Task: estimate the PBEsol result for Va$_{\mathrm{In}}^{0}$ in HgIn$_{2}$S$_{4}$ (#141) (28-atom simulation cell) (remark: doubtful: the moment doesn't fit the electron count, so bands are partly filled on this k-mesh).
Answer: calculated max. energy gap near E$_{F}$ 0.554 eV and calculated ε(lowest unoccupied) − ε(highest occupied) 0.000 eV
In experiments on undoped HgIn2S4 (spinel, Fd-3m), the band gap is 2.0 eV.

Q: What does HSE06 give for Mn$_{\mathrm{Se}}^{0}$ in MnNiSe$_{2}$O$_{8}$ (#164) (36-atom simulation cell) (remark: not the ground state; doubtful: the run may have ended in a false, metastable or unconverged electronic or spin state)?
A: The calculated max. energy gap near E$_{F}$ is 1.944 eV, the calculated ε(lowest unoccupied) − ε(highest occupied) is 1.944 eV and the net spin magnetization integrated over the cell is 20 Bohr magnetons.

Task: estimate the HSE06 result for Cu$_{\mathrm{Cd}}$ (site 4 of 5) in Cd$_{5}$HgSe$_{6}$ (#8) (1 in every 15 substituted).
Answer: calculated max. energy gap near E$_{F}$ 0.647 eV and calculated ε(lowest unoccupied) − ε(highest occupied) 0.238 eV

Task: estimate the vdW-DF result for Al$_{\mathrm{In}}$ (next to 4 As) in In$_{2}$Ga$_{5}$P$_{2}$As$_{5}$ (#1) (1 in every 4 substituted).
Answer: calculated max. energy gap near E$_{F}$ 0.781 eV and calculated ε(lowest unoccupied) − ε(highest occupied) 0.781 eV